DFT results

the reaction CH* → C* + H* on Ni/Si-terminated NiSi(111) / r2SCAN+rVV10//rev-vdW-DF2 (remark: the same calculation in rev-vdW-DF2 missed its lab check) / transition-state energy relative to the adsorbed reactant: 1.87 eV
elementary step WO₂Cl₂* + * → WO₂Cl* + Cl* on tetragonal WSi₂(112) with Si termination / optB88-vdW//rev-vdW-DF2 (remark: the same calculation in rev-vdW-DF2 missed its lab check; it probably has a faster way to split) / transition-state energy relative to the adsorbed reactant: 0.74 eV / transition-state energy referenced to the vapor-phase reactant: -2.23 eV
the reaction CH3N(CH)CH* → CH3NCH* + CH* on Al/Rh-terminated RhAl(110) / rev-vdW-DF2 (remark: this method missed its lab check) / transition-state energy relative to the adsorbed reactant: 1.00 eV
COOH* → CO* + OH* over the Si-terminated (011) facet of IrSi (b < a < c) / optB88-vdW//rev-vdW-DF2 (remark: the same calculation in rev-vdW-DF2 missed its lab check; the saddle is mainly another motion than the bond's breaking) / transition-state energy relative to the adsorbed reactant: 0.93 eV
surface reaction CH₃CC(ads) → CH₂CC(ads) + H(ads) on C49-TiSi₂(021) with Si termination (lattice parameters a < c < b) / RPBE//rev-vdW-DF2 / transition-state energy relative to the adsorbed reactant: 1.31 eV
CH₃N(C)CH* → CH₃NC* + CH* on Ru(0001) / optB88-vdW//rev-vdW-DF2 (remark: the same calculation in rev-vdW-DF2 missed its lab check) / transition-state energy relative to the adsorbed reactant: 0.43 eV
Ta(NH₃)F₅(ads) → Ta(NH₃)F₄(ads) + F(ads) on ε-TaN(101̄1) (N termination) / rev-vdW-DF2 (remark: this method missed its lab check) / transition-state energy relative to the adsorbed reactant: 0.27 eV
CHC(C)O* → CCO* + CH* on Cu(111) / rev-vdW-DF2 (remark: this method missed its lab check; a lower path, on which other bonds change too, may exist) / transition-state energy relative to the adsorbed reactant: 0.61 eV
the reaction Al(CH3CH(CH2)CH3)2(N(CH3)2)* → Al(CH3CH(CH2)CH3)2* + N(CH3)2* on Al/Sc-terminated Al3Sc(111) / rev-vdW-DF2 (remark: this method missed its lab check) / transition-state energy relative to the adsorbed reactant: 0.63 eV / transition-state energy referenced to the vapor-phase reactant: -1.37 eV
the reaction MoCl3* → MoCl2* + Cl* on Mo/N-terminated β-Mo2N(001) / optB88-vdW//rev-vdW-DF2 (remark: the same calculation in rev-vdW-DF2 missed its lab check) / transition-state energy relative to the adsorbed reactant: 0.00 eV
the reaction SiF3* → SiF2* + F* on Ir(111) / r2SCAN+rVV10//rev-vdW-DF2 (remark: the same calculation in rev-vdW-DF2 missed its lab check) / transition-state energy relative to the adsorbed reactant: 1.61 eV
dissociation of adsorbed SiH₃I into SiH₂I* and H* on Si-terminated NiSi₂(111) / rev-vdW-DF2 (remark: this method missed its lab check) / transition-state energy relative to the adsorbed reactant: 0.49 eV / transition-state energy referenced to the vapor-phase reactant: 0.10 eV